a-Ge₁₈Se₄₈Te₃₄ was studied in r2SCAN+rVV10 (remark: a learned potential made the glass), where its mean Born effective charge (BEC) on germanium atoms equals 2.47 e, its mean Born effective charge (BEC) on selenium atoms equals -1.16 e and its mean Born effective charge (BEC) on tellurium atoms equals 0.35 e.
amorphous 44.6Al₂O₃–20.7B₂O₃–26.4SiO₂–8.3SrO (mol%) was studied in r2SCAN+rVV10 (remark: a learned potential made the glass), where its mean Born effective charge (BEC) on aluminum atoms equals 2.72 e, its mean Born effective charge (BEC) on boron atoms equals 2.20 e, its mean Born effective charge (BEC) on oxygen atoms equals -1.70 e, its mean Born effective charge (BEC) on silicon atoms equals 3.14 e and its mean Born effective charge (BEC) on strontium atoms equals 2.46 e.
Within r2SCAN+rVV10, amorphous 28.6Nb₂O₅–42.9HfO₂–14.3La₂O₃–14.3TiO₂ (mol%) (remark: a learned potential made the glass) is found to have a mean Born effective charge (BEC) on hafnium atoms of 5.21 e, a mean Born effective charge (BEC) on lanthanum atoms of 4.45 e, a mean Born effective charge (BEC) on niobium atoms of 5.84 e, a mean Born effective charge (BEC) on oxygen atoms of -2.50 e and a mean Born effective charge (BEC) on titanium atoms of 4.81 e.
amorphous Si59Al41 oxynitride with 59% N was studied in r2SCAN+rVV10 (remark: a learned potential made the glass), where its mean Born effective charge (BEC) on aluminum atoms equals 2.78 e, its mean Born effective charge (BEC) on nitrogen atoms equals -2.33 e, its mean Born effective charge (BEC) on oxygen atoms equals -1.96 e and its mean Born effective charge (BEC) on silicon atoms equals 3.18 e.
amorphous 46ZnO–23SnO₂–17GeO₂–14WO₃ (mol%) was studied in r2SCAN+rVV10 (remark: a learned potential made the glass), where its mean Born effective charge (BEC) on germanium atoms equals 3.49 e, its mean Born effective charge (BEC) on oxygen atoms equals -1.97 e, its mean Born effective charge (BEC) on tin atoms equals 4.04 e, its mean Born effective charge (BEC) on tungsten atoms equals 5.21 e and its mean Born effective charge (BEC) on zinc atoms equals 2.27 e.
Within r2SCAN+rVV10, amorphous Ge28As10Si10Se52 (remark: a learned potential made the glass) is found to have a mean Born effective charge (BEC) on arsenic atoms of 0.21 e, a mean Born effective charge (BEC) on germanium atoms of 1.97 e, a mean Born effective charge (BEC) on selenium atoms of -1.57 e and a mean Born effective charge (BEC) on silicon atoms of 2.36 e.
Within r2SCAN+rVV10, amorphous 65SiO₂–35SrO (mol%) (remark: a learned potential made the glass) is found to have a mean Born effective charge (BEC) on oxygen atoms of -1.73 e, a mean Born effective charge (BEC) on silicon atoms of 3.08 e and a mean Born effective charge (BEC) on strontium atoms of 2.42 e.
amorphous 67.1SiO₂–22B₂O₃–11ZrO₂ (mol%) was studied in r2SCAN+rVV10 (remark: a learned potential made the glass), where its mean Born effective charge (BEC) on boron atoms equals 2.25 e, its mean Born effective charge (BEC) on oxygen atoms equals -1.65 e, its mean Born effective charge (BEC) on silicon atoms equals 3.30 e and its mean Born effective charge (BEC) on zirconium atoms equals 4.25 e.
Within r2SCAN+rVV10, amorphous 74ZnO–26SnO₂ (mol%) (remark: a learned potential made the glass) is found to have a mean Born effective charge (BEC) on oxygen atoms of -2.07 e, a mean Born effective charge (BEC) on tin atoms of 3.92 e and a mean Born effective charge (BEC) on zinc atoms of 2.16 e.
a-Si₀.₆₈Ca₀.₃₂O₁.₁₆N₀.₃₄₇ was studied in r2SCAN+rVV10 (remark: a learned potential made the glass), where its mean Born effective charge (BEC) on calcium atoms equals 2.38 e, its mean Born effective charge (BEC) on nitrogen atoms equals -2.15 e, its mean Born effective charge (BEC) on oxygen atoms equals -1.83 e and its mean Born effective charge (BEC) on silicon atoms equals 3.10 e.
a-Sb₂₄As₁₇Se₅₁Te₈ was studied in r2SCAN+rVV10 (remark: a learned potential made the glass), where its mean Born effective charge (BEC) on arsenic atoms equals 1.57 e, its mean Born effective charge (BEC) on antimony atoms equals 3.12 e, its mean Born effective charge (BEC) on selenium atoms equals -1.83 e and its mean Born effective charge (BEC) on tellurium atoms equals -0.84 e.
amorphous 52.7Nb₂O₅–47.3TiO₂ (mol%) was studied in r2SCAN+rVV10 (remark: a learned potential made the glass), where its mean Born effective charge (BEC) on niobium atoms equals 6.44 e, its mean Born effective charge (BEC) on oxygen atoms equals -2.61 e and its mean Born effective charge (BEC) on titanium atoms equals 5.44 e.
a-Ge₃₀Te₃₈Se₃₂ was studied in r2SCAN+rVV10 (remark: a learned potential made the glass), where its mean Born effective charge (BEC) on germanium atoms equals 2.27 e, its mean Born effective charge (BEC) on selenium atoms equals -1.54 e and its mean Born effective charge (BEC) on tellurium atoms equals -0.48 e.
amorphous 63TiO₂–21.9Nb₂O₅–15.1Ta₂O₅ (mol%) was studied in r2SCAN+rVV10 (remark: a learned potential made the glass), where its mean Born effective charge (BEC) on niobium atoms equals 6.40 e, its mean Born effective charge (BEC) on oxygen atoms equals -2.61 e, its mean Born effective charge (BEC) on tantalum atoms equals 6.74 e and its mean Born effective charge (BEC) on titanium atoms equals 5.26 e.
Within r2SCAN+rVV10, amorphous 37.9Nb₂O₅–62.1HfO₂ (mol%) (remark: a learned potential made the glass) is found to have a mean Born effective charge (BEC) on hafnium atoms of 5.20 e, a mean Born effective charge (BEC) on niobium atoms of 5.86 e and a mean Born effective charge (BEC) on oxygen atoms of -2.45 e.
amorphous 40.7Ga₂O₃–22In₂O₃–37.4SnO₂ (mol%) was studied in r2SCAN+rVV10 (remark: a learned potential made the glass), where its mean Born effective charge (BEC) on gallium atoms equals 3.02 e, its mean Born effective charge (BEC) on indium atoms equals 3.31 e, its mean Born effective charge (BEC) on oxygen atoms equals -2.07 e and its mean Born effective charge (BEC) on tin atoms equals 4.01 e.
amorphous 60.7Bi₂O₃–17.9Nb₂O₅–21.4TiO₂ (mol%) was studied in r2SCAN+rVV10 (remark: a learned potential made the glass), where its mean Born effective charge (BEC) on bismuth atoms equals 4.21 e, its mean Born effective charge (BEC) on niobium atoms equals 5.80 e, its mean Born effective charge (BEC) on oxygen atoms equals -2.61 e and its mean Born effective charge (BEC) on titanium atoms equals 4.90 e.
amorphous B54Al28Mg13Si5 oxynitride with 25% N was studied in r2SCAN+rVV10 (remark: a learned potential made the glass), where its mean Born effective charge (BEC) on aluminum atoms equals 2.76 e, its mean Born effective charge (BEC) on boron atoms equals 2.07 e, its mean Born effective charge (BEC) on magnesium atoms equals 2.12 e, its mean Born effective charge (BEC) on nitrogen atoms equals -1.99 e, its mean Born effective charge (BEC) on oxygen atoms equals -1.72 e and its mean Born effective charge (BEC) on silicon atoms equals 3.15 e.
a-Si₂₁Sb₁₃Te₆₆ was studied in r2SCAN+rVV10 (remark: a learned potential made the glass), where its mean Born effective charge (BEC) on antimony atoms equals 2.68 e, its mean Born effective charge (BEC) on silicon atoms equals 1.90 e and its mean Born effective charge (BEC) on tellurium atoms equals -1.17 e.
Within r2SCAN+rVV10, amorphous 83HfO₂–17Al₂O₃ (mol%) (remark: a learned potential made the glass) is found to have a mean Born effective charge (BEC) on aluminum atoms of 3.01 e, a mean Born effective charge (BEC) on hafnium atoms of 4.88 e and a mean Born effective charge (BEC) on oxygen atoms of -2.34 e.
Within r2SCAN+rVV10, amorphous 46Sc₂O₃–33Al₂O₃–21La₂O₃ (mol%) (remark: a learned potential made the glass) is found to have a mean Born effective charge (BEC) on aluminum atoms of 2.77 e, a mean Born effective charge (BEC) on lanthanum atoms of 4.10 e, a mean Born effective charge (BEC) on oxygen atoms of -2.29 e and a mean Born effective charge (BEC) on scandium atoms of 3.61 e.
amorphous Ge29Sb18S53 was studied in r2SCAN+rVV10 (remark: a learned potential made the glass), where its mean Born effective charge (BEC) on germanium atoms equals 2.30 e, its mean Born effective charge (BEC) on sulfur atoms equals -1.95 e and its mean Born effective charge (BEC) on antimony atoms equals 1.99 e.
a-Si₀.₉₃Ba₀.₀₇O₀.₉₆₅N₀.₆₄₃ was studied in r2SCAN+rVV10 (remark: a learned potential made the glass), where its mean Born effective charge (BEC) on barium atoms equals 2.69 e, its mean Born effective charge (BEC) on nitrogen atoms equals -2.14 e, its mean Born effective charge (BEC) on oxygen atoms equals -1.81 e and its mean Born effective charge (BEC) on silicon atoms equals 3.18 e.
Within r2SCAN+rVV10, amorphous 59SiO₂–20.5Al₂O₃–20.5CaO (mol%) (remark: a learned potential made the glass) is found to have a mean Born effective charge (BEC) on aluminum atoms of 2.66 e, a mean Born effective charge (BEC) on calcium atoms of 2.35 e, a mean Born effective charge (BEC) on oxygen atoms of -1.71 e and a mean Born effective charge (BEC) on silicon atoms of 3.13 e.
Within r2SCAN+rVV10, amorphous 55HfO₂–29ZrO₂–16SiO₂ (mol%) (remark: a learned potential made the glass) is found to have a mean Born effective charge (BEC) on hafnium atoms of 4.98 e, a mean Born effective charge (BEC) on oxygen atoms of -2.40 e, a mean Born effective charge (BEC) on silicon atoms of 3.59 e and a mean Born effective charge (BEC) on zirconium atoms of 5.10 e.
amorphous Na34Si34Al32 oxide was studied in r2SCAN+rVV10 (remark: a learned potential made the glass), where its mean Born effective charge (BEC) on aluminum atoms equals 2.53 e, its mean Born effective charge (BEC) on sodium atoms equals 1.07 e, its mean Born effective charge (BEC) on oxygen atoms equals -1.64 e and its mean Born effective charge (BEC) on silicon atoms equals 2.96 e.
Within r2SCAN+rVV10, amorphous Zr47Hf29Y19Ti5 oxide (remark: a learned potential made the glass) is found to have a mean Born effective charge (BEC) on hafnium atoms of 4.94 e, a mean Born effective charge (BEC) on oxygen atoms of -2.52 e, a mean Born effective charge (BEC) on titanium atoms of 4.64 e, a mean Born effective charge (BEC) on yttrium atoms of 3.98 e and a mean Born effective charge (BEC) on zirconium atoms of 5.07 e.
a-SiO₀.₈₃₉N₀.₇₇₄ was studied in r2SCAN+rVV10 (remark: a learned potential made the glass), where its mean Born effective charge (BEC) on nitrogen atoms equals -2.19 e, its mean Born effective charge (BEC) on oxygen atoms equals -1.85 e and its mean Born effective charge (BEC) on silicon atoms equals 3.25 e.
Within r2SCAN+rVV10, amorphous Si68Y20Al12 oxynitride with 60% N (remark: a learned potential made the glass) is found to have a mean Born effective charge (BEC) on aluminum atoms of 2.74 e, a mean Born effective charge (BEC) on nitrogen atoms of -2.44 e, a mean Born effective charge (BEC) on oxygen atoms of -2.08 e, a mean Born effective charge (BEC) on silicon atoms of 3.20 e and a mean Born effective charge (BEC) on yttrium atoms of 3.67 e.
a-Si₀.₅₁B₀.₂₅Zr₀.₂₄O₁.₂₇₂N₀.₄₀₂ was studied in r2SCAN+rVV10 (remark: a learned potential made the glass), where its mean Born effective charge (BEC) on boron atoms equals 2.21 e, its mean Born effective charge (BEC) on nitrogen atoms equals -2.24 e, its mean Born effective charge (BEC) on oxygen atoms equals -1.95 e, its mean Born effective charge (BEC) on silicon atoms equals 3.37 e and its mean Born effective charge (BEC) on zirconium atoms equals 4.56 e.
amorphous 84.8Ta₂O₅–5.7Al₂O₃–9.5ZrO₂ (mol%) was studied in r2SCAN+rVV10 (remark: a learned potential made the glass), where its mean Born effective charge (BEC) on aluminum atoms equals 3.46 e, its mean Born effective charge (BEC) on oxygen atoms equals -2.45 e, its mean Born effective charge (BEC) on tantalum atoms equals 6.11 e and its mean Born effective charge (BEC) on zirconium atoms equals 5.68 e.
Within r2SCAN+rVV10, amorphous 60ZrO₂–40WO₃ (mol%) (remark: a learned potential made the glass) is found to have a mean Born effective charge (BEC) on oxygen atoms of -2.27 e, a mean Born effective charge (BEC) on tungsten atoms of 5.50 e and a mean Born effective charge (BEC) on zirconium atoms of 5.44 e.